Bi vacancy in Sr2Bi2O2S3 in C2/m was studied in r²SCAN with HSE06 band edges (remark: further charges may be stable), where its no. of unpaired electrons for defect charge +3 equals 0.00, its no. of unpaired electrons for defect charge +1 equals 0.00, its no. of unpaired electrons for defect charge -2 equals 1 and its no. of unpaired electrons for defect charge -3 equals 0.00.
The Mn interstitial in alpha-germanium telluride was studied in r²SCAN+rVV10 with HSE06 band edges (remark: further charges may be stable), where its no. of unpaired electrons for defect charge +2 equals 5 and its no. of unpaired electrons for defect charge +1 equals 4.
Within r²SCAN with HSE06 band edges, a missing Mg atom in MgSiAsP in Cc (remark: further charges may be stable) is found to have a no. of unpaired electrons for defect charge +2 of 0.00, a no. of unpaired electrons for defect charge -1 of 1 and a no. of unpaired electrons for defect charge -2 of 0.00.
Within r²SCAN with HSE06 band edges, Ba on Cs's site in CsCdP3O9 in Pnma is found to have a no. of unpaired electrons for defect charge +1 of 0.00, a no. of unpaired electrons for defect charge 0 of 1 and a no. of unpaired electrons for defect charge -1 of 0.00.
Within r²SCAN with HSE06 band edges, substitutional Zr on the Sc site in Y$_2$ScInS$_6$ in R3 is found to have a no. of unpaired electrons for defect charge +1 of 0.00 and a no. of unpaired electrons for defect charge 0 of 1.
Within r²SCAN+rVV10 with HSE06 band edges, substitutional Sb on the Ge site in low-temperature germanium disulfide in Fdd2 (crystallographic site 16b, atomic coordinates (0.12, 0.11, 0.27)) is found to have a no. of unpaired electrons for defect charge +1 of 0.00, a no. of unpaired electrons for defect charge 0 of 1 and a no. of unpaired electrons for defect charge -1 of 0.00.
A missing Zn atom in Mg$_2$CdZnO$_4$ in I$\bar{4}$2m was studied in r²SCAN with HSE06 band edges (remark: further charges may be stable), where its no. of unpaired electrons for defect charge -1 equals 1 and its no. of unpaired electrons for defect charge -2 equals 0.00.
Within r²SCAN with HSE06 band edges, a missing Rb atom in RbYO$_2$ in R$\bar{3}$m (remark: further charges may be stable) is found to have a no. of unpaired electrons for defect charge 0 of 1 and a no. of unpaired electrons for defect charge -1 of 0.00.